Simulation summary

Within BEEF-vdW, Na substituting for Si (site 2 of 3) in open-framework Si (Si24) [Cmcm] (1 in 36) is found to have a net spin magnetisation per cell of 1 Bohr magnetons and a largest single-site spin moment (m_max) of 0.178 Bohr magnetons.
An Ir atom occupying a Si lattice site (site 1 of 2) in keatite (silicon dioxide) (1 out of 12) was studied in r2SCAN (remark: doubtful: the run may have ended in a false, metastable or unconverged electronic or spin state), where its net spin magnetisation per cell equals 1 Bohr magnetons and its largest single-site spin moment (m_max) equals 0.487 Bohr magnetons.
Within LDA, a neutral Ca vacancy in CaSiN2 [I-42d] (64-atom cell) is found to have a net spin magnetisation per cell of 1.995 Bohr magnetons and a largest single-site spin moment (m_max) of 0.160 Bohr magnetons.
Within LDA, Au substituting for Mg in MgCN2 [P63/mmc] (1 in 18) is found to have a net spin magnetisation per cell of 0.996 Bohr magnetons and a largest single-site spin moment (m_max) of 0.361 Bohr magnetons.
Hg substituting for Tl in RbTlI2 [R3m] (1 in 7) was studied in LDA, where its net spin magnetisation per cell equals 0.997 Bohr magnetons and its largest single-site spin moment (m_max) equals 0.426 Bohr magnetons.
Within LDA, a neutral missing W atom (site 3 of 3) in ordered WSe1.5Te0.5 [P-6m2] (simulation box of 36 atoms) is found to have a net spin magnetisation per cell of 0.000 Bohr magnetons and a largest single-site spin moment (m_max) of 0.000 Bohr magnetons.
A neutral missing N atom in pyrite-type SnN2 (simulation box of 24 atoms) was studied in r2SCAN+D3(BJ)-ATM (remark: doubtful), where its net spin magnetisation per cell equals 0.400 Bohr magnetons and its largest single-site spin moment (m_max) equals 0.079 Bohr magnetons.
An Au atom occupying a Cd lattice site (site 1 of 3) in ordered Mg0.25Cd0.75S [P3m1] (1 out of 12) was studied in r2SCAN (remark: doubtful: the moment doesn't fit the electron count, so bands are partly filled on this k-mesh), where its net spin magnetisation per cell equals 0.778 Bohr magnetons and its largest single-site spin moment (m_max) equals 0.224 Bohr magnetons.
A Cd atom occupying an In lattice site in InNi3 [P6_3/mmc] (1 out of 6) was studied in r2SCAN+rVV10 (remark: doubtful), where its net spin magnetisation per cell equals 5.438 Bohr magnetons.
In substituting for Po in Cs2PoBr6 [Fm-3m] (1 in 4) was studied in LDA (remark: doubtful), where its net spin magnetisation per cell equals 0.000 Bohr magnetons and its largest single-site spin moment (m_max) equals 0.000 Bohr magnetons.
Within r2SCAN, a neutral missing I atom in Ac3O4I [P4/mmm] (simulation box of 32 atoms) (remark: doubtful) is found to have a net spin magnetisation per cell of 0.111 Bohr magnetons and a largest single-site spin moment (m_max) of 0.003 Bohr magnetons.
A neutral missing Rb atom (site 2 of 2) in ordered Rb0.8K0.2I [Immm] (simulation box of 30 atoms) was studied in r2SCAN+rVV10, where its net spin magnetisation per cell equals 0.911 Bohr magnetons and its largest single-site spin moment (m_max) equals 0.124 Bohr magnetons.
Within PBEsol, P substituting for S in CsLaS2 [R-3m] (1 in 14) is found to have a net spin magnetisation per cell of 1 Bohr magnetons and a largest single-site spin moment (m_max) of 0.240 Bohr magnetons.
Within r2SCAN, a Mg atom occupying a Pd lattice site in L12 Pd3V (1 out of 24) (remark: doubtful) is found to have a net spin magnetisation per cell of 14.06 Bohr magnetons.
Within PBEsol, Fe9AlSi6 [Amm2] (pair in the close arrangement) (remark: doubtful) is found to have a net spin magnetisation per cell of 22.09 Bohr magnetons and a pair interaction energy E_int (negative values indicate attraction) of 1.017 eV.
Within r2SCAN, a Eu atom occupying an Y lattice site in RhYSr3O6 [R-3c] (1 out of 4) is found to have a net spin magnetisation per cell of 6 Bohr magnetons and a largest single-site spin moment (m_max) of 6.142 Bohr magnetons.
Neutral Kr at an interstitial site in MnMg2BaSe4 [Cmcm] (simulation box of 32 atoms) was studied in PBEsol, where its net spin magnetisation per cell equals 0.000 Bohr magnetons and its largest single-site spin moment (m_max) equals 4.011 Bohr magnetons.
A Ti atom occupying a Lu lattice site (site 2 of 3) in LuYO3 [Cm] (1 out of 6) was studied in r2SCAN+rVV10, where its net spin magnetisation per cell equals 1 Bohr magnetons and its largest single-site spin moment (m_max) equals 0.746 Bohr magnetons.
Within HSE06, a N atom occupying an O lattice site (site 3 of 11) in Magnéli phase Ti6O11 (1 out of 22) is found to have a net spin magnetisation per cell of 3 Bohr magnetons and a largest single-site spin moment (m_max) of 0.626 Bohr magnetons.
Within r2SCAN+SOC, a neutral S antisite on the Hg site in HgCdBeS3 [P3m1] (simulation box of 24 atoms) is found to have a net spin magnetisation per cell of 1.991 Bohr magnetons, a largest single-site spin moment (m_max) of 0.635 Bohr magnetons and a maximum absolute local orbital moment of 0.003 Bohr magnetons.
A K atom occupying a Sr lattice site in K2NiF4-type strontium orthotitanate (1 out of 10) was studied in r2SCAN+D3(BJ)-ATM, where its net spin magnetisation per cell equals 1 Bohr magnetons and its largest single-site spin moment (m_max) equals 0.121 Bohr magnetons.
Within r2SCAN+D3(BJ)-ATM, a neutral missing K atom (9-fold site) in IrLiK3O4 [C2/c] (simulation box of 36 atoms) is found to have a net spin magnetisation per cell of 11 Bohr magnetons and a largest single-site spin moment (m_max) of 1.228 Bohr magnetons.
Within PBEsol, a neutral missing As atom (site 2 of 2) in Rb2As3 [Fmmm] (simulation box of 30 atoms) is found to have a net spin magnetisation per cell of 1.012 Bohr magnetons and a largest single-site spin moment (m_max) of 0.133 Bohr magnetons.
Within mBJ, a Sn atom occupying an Al lattice site (site 2 of 2) in AlKS2 [C2] (1 out of 8) is found to have a net spin magnetisation per cell of 1 Bohr magnetons and a largest single-site spin moment (m_max) of 0.260 Bohr magnetons.
A Sc atom occupying a W lattice site in AlWO4 [C2/m] (1 out of 6) was studied in r2SCAN, where its net spin magnetisation per cell equals 1 Bohr magnetons and its largest single-site spin moment (m_max) equals 0.434 Bohr magnetons.
Within OFR2, a Li atom occupying a Nb lattice site in C15 Co2Nb [Fd-3m] (1 out of 8) (remark: doubtful) is found to have a net spin magnetisation per cell of 6.186 Bohr magnetons and a largest single-site spin moment (m_max) of 0.418 Bohr magnetons.
A P atom occupying a Se lattice site (site 2 of 4) in SnHf2S2Se4 [P3m1] (1 out of 16) was studied in HSE06+D3(BJ) (remark: doubtful), where its net spin magnetisation per cell equals 0.000 Bohr magnetons and its largest single-site spin moment (m_max) equals 0.000 Bohr magnetons.
An O atom occupying a N lattice site in manganese carbodiimide [R-3m] (1 out of 16) was studied in DD-RSH-CAM (remark: doubtful), where its net spin magnetisation per cell equals 0.000 Bohr magnetons and its largest single-site spin moment (m_max) equals 4.622 Bohr magnetons.
Within LDA, a neutral missing P atom (site 1 of 3) in Al7P3As4 [R3m] (simulation box of 56 atoms) (remark: doubtful: the moment doesn't fit the electron count, so bands are partly filled on this k-mesh) is found to have a net spin magnetisation per cell of 0.556 Bohr magnetons and a largest single-site spin moment (m_max) of 0.121 Bohr magnetons.
A neutral O vacancy (next to 1 Nb) in VNbW2O10 [P4mm] (28-atom cell) was studied in r2SCAN (remark: doubtful: the moment doesn't fit the electron count, so bands are partly filled on this k-mesh), where its net spin magnetisation per cell equals 1.87 Bohr magnetons and its largest single-site spin moment (m_max) equals 0.973 Bohr magnetons.
A neutral missing Y atom in ZrY2O5 [C2/c] (simulation box of 32 atoms) was studied in r2SCAN+D3(BJ), where its net spin magnetisation per cell equals 3 Bohr magnetons and its largest single-site spin moment (m_max) equals 0.841 Bohr magnetons.
Within B3LYP, a F atom occupying an O lattice site (site 2 of 3) in tantala [Cmmm] (F doping level: 5%) (remark: doubtful) is found to have a net spin magnetisation per cell of 0.111 Bohr magnetons and a largest single-site spin moment (m_max) of 0.051 Bohr magnetons.